Simulation summary

r2SCAN+rVV10 predicts that 2,2,6,6-tetramethyl-3,5-heptanedione (enol) adsorbed on bare W(110) (adsorbed as the whole molecule, 0.67 per square nanometre) has a net Bader charge on the adsorbate of -1.42 e and a work function change on adsorption of -1.09 eV.
DD-RSH-CAM predicts that Ca on Y's site in cubic Y2O3 (Ia-3) (on the 8a site with 6 O neighbours at a mean 2.28 Å) (remark: a lower state may be missing; this method missed its lab check on levels) has a zero phonon line (electron capture at charge 0) of 5.18 eV, a relaxation energy (electron capture at charge 0) of 1.41 eV, a mean phonon energy (electron capture at charge 0) of 48 meV, a lower bound on the Huang Rhys factor (electron capture at charge 0) of 29.2, a classical barrier to nonradiative capture (electron capture at charge 0) of 2.52 eV and an emission peak if radiative (electron capture at charge 0) of 3.77 eV.
r2SCAN+rVV10 gives the etch step (*O)2SiF(OH) + HF(g) + HF(g) → (*O)SiF2(OH) + *OH + HF(g) (HF breaking the Si-O back bond, with a second HF as the proton's relay) on hydroxylated (0001) surface of α-quartz SiO₂ with 9.7 geminal silanol groups nm⁻² (1.44 nm² supercell) (remark: this method missed its lab check on barriers; a higher saddle may lie on the way; the saddle may be that of another motion) an activation barrier (from the adsorbed state) of 1.61 eV, a transition-state energy (relative to the separated reactants) of 0.43 eV, a reverse barrier (from the adsorbed products) of 1.12 eV and an overall barrier (largest rise from any state to a later one, desorption included) of 1.61 eV.
PBE0-D3(BJ)//ωB97X-D3(BJ) gives H⁺ fragment ion production via e⁻ + WHCl₃ → WCl₃ + H⁺ + 2e⁻ in the gas phase (remark: not checked against measurements) a thermochemical threshold energy at 0 K of 16.36 eV.